Computed values

compound; symmetry; theory; magnetisation [T]; spin polarisation at Fermi level [%]
Ni8RhPt2; C2/m; DFT (r2SCAN); 0.73; -74